DFT (r2SCAN) run on monoclinic V₅CrGa₃N₃ [C2/m] finished: shear modulus = 113 GPa, E = 274 GPa
DFT (r2SCAN) run on tetragonal CaIn₂Te₄ [P4/nbm] finished: shear modulus = 12 GPa, E = 30 GPa
DFT (r2SCAN) run on cubic NaEuNb₂O₆ [Fm3̄m] finished: shear modulus = 99 GPa, E = 254 GPa
DFT (r2SCAN) run on tetragonal AlReO₄ [I4₁md] finished: shear modulus = 128 GPa, E = 329 GPa
DFT (r2SCAN) run on rhombohedral YFeO₃ [R3c] finished: shear modulus = 68 GPa, E = 178 GPa
DFT (r2SCAN) run on Y5Co22Al3 [Cmmm] finished: shear modulus = 55 GPa, E = 146 GPa
DFT (r2SCAN) run on monoclinic P₂SeS₄ [C2] finished: shear modulus = 9 GPa, E = 21 GPa
DFT (r2SCAN) run on cubic V₂MnCo₃Si₂ [Pn3̄m] finished: shear modulus = 123 GPa, E = 316 GPa
DFT (r2SCAN) run on monoclinic Ta₅NbC₄ [C2/m] finished: shear modulus = 151 GPa, E = 382 GPa
DFT (r2SCAN) run on tetragonal MnNi₂Al₂ [I4mm] finished: shear modulus = 66 GPa, E = 171 GPa
DFT (r2SCAN) run on AgInF4 [R-3m] finished: shear modulus = 19 GPa, E = 54 GPa
DFT (r2SCAN) run on NiAs-type MnSb [P63/mmc] finished: shear modulus = 35 GPa, E = 86 GPa
r2SCAN+U run on trigonal ScAl₂Mo₃O₉ [P3̄] finished: shear modulus = 91 GPa, E = 238 GPa
DFT (r2SCAN) run on tetragonal Ta₄VB₂As [I4/mcm] finished: shear modulus = 167.8 GPa, E = 413 GPa
DFT (r2SCAN) run on monoclinic Ni₁₀Co₇Fe₆Si₇O₄₀ [Cm] finished: shear modulus = 86 GPa, E = 226 GPa
r2SCAN+U run on monoclinic CsCuMgF₆ [Cm] finished: shear modulus = 36 GPa, E = 90 GPa